orthorhombic CuVO3 [Cmcm] by r2SCAN => formation energy -1.85 eV/atom
monoclinic La2YFe3Si6 [C2/m] by HSE06 => calculated band gap 0.00 eV
SrCaAuAg [F-43m] by PBEsol => lowest optical phonon at the zone centre (negative if imaginary) 49.93 cm⁻¹, electron-phonon coupling constant λ 0.400, electrons' mean free path at 300 K 7.575 nm
cubic HfIrCuAl [F-43m] by PBEsol => bulk modulus 187 GPa
hexagonal Ca3Al [P-6m2] by BEEF-vdW => volume 36.0 Å³/atom
orthorhombic CuInSSe [I212121] by r2SCAN => lowest optical phonon at the zone centre (negative if imaginary) 61.90 cm⁻¹, mean lattice thermal conductivity at 300 K 6.065 W/(m K), mean lattice thermal conductivity at 300 K with a single isotope of each element 6.097 W/(m K)
tetragonal TiAl2Si [I-4m2] by OFR2 => volume 14.5 Å³/atom
monoclinic AsS2 [C2/m] by r2SCAN+D3(BJ) => mean distance from the S site to its first shell of neighbours 2.155 Å
rhombohedral BaTa2As2O11 [R-3m], (11-20)-plane biaxial strain: -2.4% by HSE06 => calculated band gap 4.41 eV
MgTe [P4/nmm] by HSE06+D3 => lattice constant a 4.734 Å, density 4.046 g/cm³, mean distance to the nearest neighbour 2.820 Å [experiment: MgTe (wurtzite, P63mc): density = 3.85 g/cm³]
MgTiIrTl [F-43m] by PBEsol+DMFT => largest lasting moment of a d shell in the paramagnet 0.000 μB, largest instantaneous moment of a d shell 1.647 μB
scheelite-type BaWO4 [I41/a], +1% biaxial strain in the (001) plane by r2SCAN => calculated smallest direct gap 5.259 eV
monoclinic AgAl3 [P2/c] by HISS (remark: doubtful: the k-mesh, or the interpolation on it, may be too coarse) => density of states within about 0.2 eV of the Fermi level 0.331 states/eV per atom
SrMnCoP2 [I-4m2] by HSE06 => calculated band gap 0.00 eV
trigonal CsRbZn2P2 [P-3m1] by RS-DDH => calculated smallest direct gap 1.367 eV
Pt by PBEsol => lattice constant a 3.917 Å, density 21.56 g/cm³, mean distance to the nearest neighbour 2.770 Å, shortest distance from Pt to another atom 2.770 Å [experiment: a = 3.923 Å (fcc, 298 K, X-ray diffraction), density = 21.5 g/cm³ (fc cubic, 293 K)]